Relaxed structures from a DFT study of Hf(HF)NF2 adsorbed on Hf/N-terminated HfN(100)

They can include metastable forms and reference structures, such as a clean host or a free molecule. Learned potentials proposed many of the starting structures, and made any amorphous part.

A slab (F3HHf41N41), relaxed in rev-vdW-DF2 with the first 40 atoms held:
86
Lattice="10.1277 0 0 0 10.1277 0 0 0 25" pbc="T T F"
N 0.01 0 6
Hf 5.074 0 6
N 3.048 1.013 6
Hf 8.112 1.013 6
Hf 1.023 2.026 6
N 6.087 2.026 6
Hf 4.061 3.038 6
N 9.125 3.038 6
N 2.035 4.051 6
Hf 7.099 4.051 6
Hf 0.01 5.064 6
N 5.074 5.064 6
Hf 3.048 6.077 6
N 8.112 6.077 6
N 1.023 7.089 6
Hf 6.087 7.089 6
N 4.061 8.102 6
Hf 9.125 8.102 6
Hf 2.035 9.115 6
N 7.099 9.115 6
Hf 0.01 0 8.265
N 5.074 0 8.265
Hf 3.048 1.013 8.265
N 8.112 1.013 8.265
N 1.023 2.026 8.265
Hf 6.087 2.026 8.265
N 4.061 3.038 8.265
Hf 9.125 3.038 8.265
Hf 2.035 4.051 8.265
N 7.099 4.051 8.265
N 0.01 5.064 8.265
Hf 5.074 5.064 8.265
N 3.048 6.077 8.265
Hf 8.112 6.077 8.265
Hf 1.023 7.089 8.265
N 6.087 7.089 8.265
Hf 4.061 8.102 8.265
N 9.125 8.102 8.265
N 2.035 9.115 8.265
Hf 7.099 9.115 8.265
Hf 8.103 0.997 10.527
Hf 1.023 2.025 10.508
Hf 4.074 3.051 10.527
Hf 7.091 4.071 10.524
Hf 0.005 5.07 10.525
Hf 3.083 6.093 10.523
Hf 9.104 8.1 10.523
Hf 2.06 9.098 10.511
Hf 5.079 10.089 10.522
N 3.055 1.012 10.559
N 6.085 2.016 10.551
N 9.122 3.034 10.55
N 2.039 4.057 10.558
N 5.077 5.065 10.565
N 8.101 6.083 10.561
N 1.029 7.089 10.559
Hf 6.075 7.098 10.621
N 4.057 8.103 10.579
N 7.1 9.115 10.562
N 0.021 10.125 10.553
Hf 0.024 0.002 12.693
Hf 3.048 1.041 12.699
Hf 6.096 2.027 12.69
Hf 9.13 3.02 12.704
Hf 2.017 4.048 12.7
Hf 8.204 6.027 12.738
Hf 1.013 7.081 12.701
N 5.075 0.023 12.773
N 8.123 1.026 12.846
N 1.025 2.019 12.842
N 4.059 3.022 12.844
N 7.117 4.038 12.818
Hf 5.056 4.98 12.792
N 3.034 6.058 12.776
N 9.146 8.103 12.816
N 2.011 9.133 12.804
Hf 7.153 9.179 12.797
N 0.031 5.051 12.86
N 6.1 7.084 12.935
Hf 3.982 8.141 13.008
F 5.266 5.114 15.029
Hf 5.976 7.195 15.043
N 4.288 7.991 14.99
F 7.147 8.909 15.01
H 5.82 5.25 16.542
F 6.238 5.972 17.046

A slab (F3HHf41N41, net moment 0.5 μB), relaxed in rev-vdW-DF2 with the first 40 atoms held:
86
Lattice="10.1277 0 0 0 10.1277 0 0 0 25" pbc="T T F"
N 0.01 0 6
Hf 5.074 0 6
N 3.048 1.013 6
Hf 8.112 1.013 6
Hf 1.023 2.026 6
N 6.087 2.026 6
Hf 4.061 3.038 6
N 9.125 3.038 6
N 2.035 4.051 6
Hf 7.099 4.051 6
Hf 0.01 5.064 6
N 5.074 5.064 6
Hf 3.048 6.077 6
N 8.112 6.077 6
N 1.023 7.089 6
Hf 6.087 7.089 6
N 4.061 8.102 6
Hf 9.125 8.102 6
Hf 2.035 9.115 6
N 7.099 9.115 6
Hf 0.01 0 8.265
N 5.074 0 8.265
Hf 3.048 1.013 8.265
N 8.112 1.013 8.265
N 1.023 2.026 8.265
Hf 6.087 2.026 8.265
N 4.061 3.038 8.265
Hf 9.125 3.038 8.265
Hf 2.035 4.051 8.265
N 7.099 4.051 8.265
N 0.01 5.064 8.265
Hf 5.074 5.064 8.265
N 3.048 6.077 8.265
Hf 8.112 6.077 8.265
Hf 1.023 7.089 8.265
N 6.087 7.089 8.265
Hf 4.061 8.102 8.265
N 9.125 8.102 8.265
N 2.035 9.115 8.265
Hf 7.099 9.115 8.265
Hf 5.109 0.024 10.521
Hf 0.997 2.021 10.525
Hf 4.082 3.028 10.509
Hf 7.101 4.016 10.52
Hf 10.125 5.051 10.525
Hf 3.046 6.079 10.509
N 1.017 7.09 10.546
Hf 6.098 7.105 10.517
Hf 9.118 8.132 10.519
Hf 2.026 9.129 10.522
N 0.003 0.007 10.578
N 3.054 1.016 10.553
Hf 8.101 1.022 10.607
N 6.09 2.028 10.594
N 9.116 3.029 10.579
N 2.042 4.048 10.562
N 5.075 5.068 10.556
N 8.111 6.077 10.562
N 4.062 8.114 10.555
N 7.101 9.115 10.568
Hf 3.037 1.013 12.69
Hf 2.042 4.065 12.705
Hf 5.066 5.105 12.694
Hf 8.117 6.08 12.699
Hf 1.026 7.076 12.694
Hf 4.042 8.103 12.693
N 1.044 2.038 12.812
N 4.029 3.067 12.803
Hf 9.172 3.105 12.804
N 7.09 4.099 12.757
N 3.046 6.081 12.848
N 6.082 7.088 12.831
N 9.139 8.1 12.792
N 2.065 9.107 12.832
Hf 7.081 9.059 12.809
Hf 0.104 10.096 12.807
N 5.058 10.126 12.778
N 8.108 0.989 12.9
N 0.011 5.082 12.864
Hf 5.994 2.103 13.04
F 7.336 9.262 14.942
N 6.342 2.02 14.998
F 0.153 10.017 15.011
Hf 7.994 1.138 15.059
H 9.989 0.457 16.151
F 9.361 0.987 16.812
